DFT results

Co1 Pt1 W2 (Pmm2) by PET-OMat-S (machine-learned potential) -> formation energy from the elements -0.1 eV/atom
Hf1 Nb1 O8 Sr1 V1 (Cm) by AM05 (remark: doubtful: it includes the strain energy of another functional's geometry) -> formation energy from the elements -2.9 eV/atom
Ba2 Ga1 O6 Ta1 (Fm-3m) by HSE06 hybrid DFT (remark: doubtful: it includes the strain energy of another functional's geometry) -> formation energy from the elements -2.9 eV/atom
Re3 S6 Se2 Sn1 (P3m1) by rVV10 -> formation energy from the elements -0.2 eV/atom